Calculated properties

1. Rb3FrI4 (#65): DFT-PBEsol (remark: without LO-TO splitting) highest Γ-point phonon frequency 80 cm⁻¹